{"formula": "PtAuSn4", "sg": "R-3m", "case": "Pb substitutional on Sn (10-fold site), 1 out of 16", "xc": "DFT (PBE)", "lattice parameter a [Å]": 4.729, "cell parameter along the c axis [Å]": 23.16, "doped-site bond distance d_avg, averaged over the 10 nearest neighbours [Å]": 3.183, "ΔV_atom/V_atom [%]": 0.734}
{"formula": "Sr4MgZnN4", "sg": "Cmmm", "xc": "r2SCAN meta-GGA", "lattice parameter a [Å]": 5.443, "b [Å]": 13.25, "cell parameter along the c axis [Å]": 5.438, "crystal density [g/cm^3]": 4.200, "average nearest-neighbor distance [Å]": 2.168, "shortest interatomic distance [Å]": 1.841}
{"formula": "CoFe", "sg": "R-3m", "case": "Rh substitutional on Fe, 1 out of 16", "xc": "DFT (PBE)", "lattice parameter a [Å]": 2.543, "cell parameter along the c axis [Å]": 12.28, "doped-site bond distance d_avg, averaged over the 12 nearest neighbours [Å]": 2.554, "ΔV_atom/V_atom [%]": 1.144}
{"formula": "TiHfCN", "sg": "R3m", "case": "Na substitutional on Hf, 1 out of 7", "xc": "DFT (PBE)", "lattice parameter a [Å]": 3.150, "cell parameter along the c axis [Å]": 15.46, "doped-site bond distance d_avg, averaged over the 6 nearest neighbours [Å]": 2.350, "ΔV_atom/V_atom [%]": -0.052}
{"formula": "TaNbSe2Te2", "sg": "P-6m2", "case": "Bi substituting for Se, 1 in 8", "xc": "PBE+D3(BJ)", "lattice parameter a [Å]": 3.503, "cell parameter along the c axis [Å]": 13.33, "doped-site bond distance d_avg, averaged over the 3 nearest neighbours [Å]": 2.977, "ΔV_atom/V_atom [%]": 1.364}
{"formula": "PtPdSi2", "sg": "Pmn21", "xc": "DFT (PBE)", "lattice parameter a [Å]": 3.580, "b [Å]": 5.620, "cell parameter along the c axis [Å]": 6.049, "crystal density [g/cm^3]": 9.761, "average nearest-neighbor distance [Å]": 2.443, "shortest interatomic distance [Å]": 2.433}
{"formula": "IrRh4Al5", "sg": "P4/m", "case": "Hg substitutional on Al (next to 8 Rh), 1 out of 15", "xc": "DFT (PBEsol)", "lattice parameter a [Å]": 6.697, "cell parameter along the c axis [Å]": 2.995, "doped-site bond distance d_avg, averaged over the 8 nearest neighbours [Å]": 2.682, "ΔV_atom/V_atom [%]": 1.914}
{"formula": "SrCaTi2O6", "sg": "P4/mmm", "xc": "DFT (PBE)", "lattice parameter a [Å]": 3.910, "cell parameter along the c axis [Å]": 7.816, "crystal density [g/cm^3]": 4.439, "average nearest-neighbor distance [Å]": 2.108, "mean separation ⟨d⟩ between strontium and its 12 closest neighbors [Å]": 2.785}